When Cs4Bi2MnCl12 [R-3m, rhombohedral] is calculated with r2SCAN+rVV10, the net magnetization is 0.00 Bohr magnetons per atom.
When Ti3C2 [C2/m, monoclinic] is calculated with r²SCAN, the net magnetization is 0.00 Bohr magnetons per atom.
When Li14Ba2Pt3 [R32, rhombohedral] is calculated with r²SCAN, the net magnetization is 0.00 Bohr magnetons per atom.
When CuCdPd2O4 [P42/mmc] is calculated with r²SCAN, the net magnetization is 0.08 Bohr magnetons per atom.
We ran r²SCAN on K3GdCu2S4 [R-3m] and found that its net magnetization is 0.00 Bohr magnetons per atom.
When Th2Al3C4 [P3m1] is calculated with PBE, the net magnetization is 0.00 Bohr magnetons per atom.
We ran HSEsol on Ba2HgSe2 [P4/nmm, tetragonal] and found that its net magnetization is 0.00 Bohr magnetons per atom.
When CoMn4S8 [C2/m] is calculated with PBEsol, the net magnetization is 0.00 Bohr magnetons per atom.